First-principles data

Crystal  Space group  System  Functional  Remark  Theoretical band gap [eV]  experimental value
intermetallic CeIrGa3  Fmm2  -  HSE  -  0.0  -
iron monoboride  Cmcm  -  mBEEF  -  0.0  FeB (Pnma): band gap 0 eV (a metal, no gap)
MgGa2Te4  I-4  -  HSE  -  2.3  -
K2NaLiSSe  Pmm2  -1% biaxial strain in the (100) plane  HSE  -  3.5  -
BaMgAl2Si (barium magnesium aluminum silicide)  Imm2  -  HSEsol+SOC  -  0.0  -
InSiTe3  P-31m  +2.4% biaxial strain in the (0001) plane, other dimensions held  r2SCAN+D3(BJ)  -  0.7  -
dibarium silicate  I4/mmm  -  GW (G0W0@r2SCAN)  -  4.5  -
Si3Ge2Sn  I-4m2  -1.2% uniaxial strain along [001]  GGA-PBEsol  doubtful: the gap is so narrow that the bands may be crossed or inverted  0.0  -